Simulation summary

Task: estimate the r2SCAN result for AgGaC4N4 (P-43m, no. 215).
Answer: ΔE_f 0.36 eV per atom

Task: estimate the PBEsol result for Ca2Rh (I4/mmm, no. 139).
Answer: ΔE_f -0.26 eV per atom

Q: What does optB88-vdW give for Sc2SSe2 (C2/m) (remark: doubtful: it includes the strain energy of another functional's geometry)?
A: The ΔE_f is -1.91 eV per atom.

Q: What does HSE06 give for PdCuSc2 (Fm-3m) (remark: doubtful: it includes the strain energy of another functional's geometry)?
A: The ΔE_f is -0.67 eV per atom.

Task: estimate the HSE06 result for LiAuGe2 (P-6m2, no. 187).
Answer: ΔE_f 0.44 eV per atom

Q: What does r2SCAN+D3(BJ)-ATM give for BeHg2Zn2Te5 (R3m, no. 160) (remark: doubtful: it includes the strain energy of another functional's geometry)?
A: The ΔE_f is -0.32 eV per atom.

Q: What does PBEsol give for Y3Zn2Si (P4/mmm, no. 123)?
A: The ΔE_f is -0.45 eV per atom.

Task: estimate the MACE-MPA-0 (machine-learned potential) result for YZrC2 (P4/mmm).
Answer: ΔE_f -0.41 eV per atom